Within PBEsol+D3, ordered HgTe0.25Se0.75 (P-43m) (remark: without LO-TO splitting) is found to have a highest zone-center phonon frequency of 186 cm-1.
Within DFT (PBE), La2FeScO6 (P4/mmm) is found to have a volume of 12.5 Å³/atom.
Cd2Hg6S7Se (Cm) was studied in PET-OMAD-S (machine-learned potential), where its shear modulus (Hill average) equals 14.04 GPa, its Young's modulus (Hill average) equals 38.93 GPa, its Poisson's ratio (Hill average) equals 0.387, its longitudinal speed of sound in a polycrystal equals 3.286 km/s, its transverse speed of sound in a polycrystal equals 1.414 km/s and its elastic Debye temperature equals 161.4 K.
Within DFT (PBEsol), LaPbAlTiO6 (F-43m) (+2% [001] uniaxial strain) is found to have a volume of 11.5 Å³/atom.
CoAgCu (P3m1) was studied in DFT (PBEsol), where its net magnetic moment equals 0.00 μB/atom.
Within DFT (PBEsol), Li2TaAsO6 (R-3) is found to have a hole mass (harmonic mean over directions) of 2.214 m_e, a shear modulus (Hill average) of 115.6 GPa, a Young's modulus (Hill average) of 283.4 GPa, an elastic constant C11 of 311.2 GPa and an elastic constant C12 of 57.53 GPa.
SrCu2O2 (I41/amd) (-2% biaxial strain in the (110) plane) was studied in PBE+D4, where its energy relative to the unstrained cell equals 5.219 meV/atom and its mean in-plane stress, positive in tension equals -2.830 GPa.
Within DFT (PBEsol), Sr3GaNbO7 (I4mm) ((001)-plane biaxial strain: -2%) is found to have a lattice constant a of 3.845 Å, a lattice constant c of 21.50 Å, a density of 5.616 g/cm³, a mean distance to the nearest neighbour of 2.079 Å, a shortest distance from Ga to its first shell of neighbours of 1.922 Å and a longest distance from Ga to its first shell of neighbours of 1.943 Å.